First-principles data

With r2SCAN on HSE06 geometries, we obtain for a Bi(La) center in hexagonal La₂O₃ in No. 164 (charge +1, spin 1/2, about C3v symmetry, nucleus: Bi with 4 O at 2.13 to 2.14 Å, part of the defect, 2.13 Å from the atom with the most spin) (remark: this charge is never the stable one; the isotropic part lacks core polarization) a Fermi contact hyperfine coupling of ²⁰⁹Bi of 15436 MHz and an anisotropic ²⁰⁹Bi hyperfine constant b (A∥ = a + 2b) of 128 MHz.
Calculations on a Bi(Hf) center in m-HfO₂ (charge 0, spin 1/2, about C1 symmetry, nucleus: Bi with 7 O at 2.12 to 2.41 Å, part of the defect and with the most spin) with r2SCAN on HSE06 geometries (remark: this charge is never the stable one; the isotropic part lacks core polarization) yield a Fermi contact hyperfine coupling of ²⁰⁹Bi of 29143 MHz and an anisotropic ²⁰⁹Bi hyperfine constant b (A∥ = a + 2b) of 24.7 MHz.